DFT results

Formula	Symmetry	Functional	Remark	E_f [eV/atom]
Mn2CuSn	Ama2	PBEsol	-	0.12
HfGeSi2O8	Pmmm	PBEsol	doubtful: it includes the strain energy of another functional's geometry	-2.48